DFT results

We ran r²SCAN ΔSCF on a Ga atom (neighbours O at 1.86, 1.86, 1.87, 2.16 and 2.18 Å; nearest metal In at 3.02 Å) in amorphous InGaZnO4 (cooled at 270 K/ps) (defect-free, quenched sample 5) (remark: not checked against measurements; a learned potential made the glass) and found that its Ga 2p core-level shift (CLS) from the mean Ga binding energy in the pristine film is 0.30 eV.